DFT results

## theta-alumina, (F_O–Mg_Al) defect complex, charge -1, spin 1/2, on the O site with 3 Al at a mean 1.83 Å and the Al site with 6 O at a mean 1.93 Å, about C1 symmetry, nucleus: O with 2 Al at 1.74 to 1.79 Å and 1 Mg at 1.99 Å, 3.46 Å from the atom with the most spin
r2SCAN on HSE06 geometries results
remark: this charge is never the stable one; in a test radical the isotropic part was over 25% off the all-electron value
isotropic part of the ¹⁷O hyperfine tensor: -79.0 MHz
anisotropic part b of the ¹⁷O hyperfine interaction (A∥ = a_iso + 2b): -5.80 MHz

## monoclinic hafnium oxide (P2_1/c), (N_O–Sc_Hf) defect complex, charge +1, spin 1/2, on the O site with 3 Hf at a mean 2.08 Å, about C1 symmetry, nucleus: O with 1 N at 1.39 Å, 2 Hf at 2.25 to 2.26 Å and 1 Sc at 2.26 Å, 1.39 Å from the atom with the most spin
PBEsol on HSE06 geometries results
isotropic part of the ¹⁷O hyperfine tensor: -5.88 MHz
anisotropic part b of the ¹⁷O hyperfine interaction (A∥ = a_iso + 2b): -22.1 MHz
¹⁷O nuclear quadrupole coupling e²Qq/h: -10.8 MHz
spin-up minus spin-down electron count in the atom's Voronoi cell: 0.128 electrons